Crystal & Theory & Remark & Log10 of the equilibrium constant at 25 °C \\
\hline
the aqueous equilibrium [TeOF3(OH)2]⁻ + HF ⇌ [TeOF4(OH)]⁻ + H2O & ωB97M-V/SMD//B3LYP-D4 with 12 explicit outer waters plus a DLPNO-CCSD(T) correction found without them & not checked against measurements, and ωB97M-V/SMD's mean absolute error on binding constants is 1.8 log units & -1.4 \\